A neutral P-on-Sb antisite (site 3 of 4) in InGa4PSb4 [R3m] (30-atom cell, from the pure elements) was studied in PET-MAD-S 1.6 (machine-learned potential), where its defect formation energy equals -0.2 eV.
Within DFT (PBEsol), ordered CdS0.8Se0.2 [R-3m] is found to have an elastic constant C33 of 124.8 GPa, an elastic constant C44 of 40.17 GPa, a Hill-averaged Poisson ratio of 0.306, a speed of sound (longitudinal, polycrystalline) of 4.523 km s⁻¹, a transverse sound velocity vt of the polycrystalline aggregate of 2.389 km s⁻¹ and a Debye temperature from elastic constants of 292.2 K.
Sc4Co2Cu [R-3m] was studied in hybrid DFT (HSE06), where its calculated Eg equals 0.0 eV.
The (11-20) surface of Ti2WMoC4 [R3m] (6.1 Å film) was studied in DFT (PBEsol), where its density of electronic states g(E) within roughly 0.2 eV on either side of the Fermi level equals 0.449 states/eV per atom.
BaSrMnO4 [I4mm] was studied in SCAN+rVV10, where its maximum spin magnetic moment on a single atom equals 2.645 Bohr magnetons.
Within HISS, Al6P5Sb(100) [C2] (film 5.9 angstroms in thickness) is found to have a calculated Eg of 1.0 eV.
Within PBEsol+DMFT, Zr2FePtAs2 [I-42d] is found to have a maximum PM-phase persistent d-shell moment of 0.016 Bohr magnetons and a largest equal-time local magnetic moment of any d shell of 1.659 Bohr magnetons.
Within GAM, a Ge-on-Cu substitution in delafossite LaCuO2 (site fraction 1/8) (remark: doubtful: it includes the strain energy of another functional's geometry) is found to have a ΔE_sub of 0.7 eV.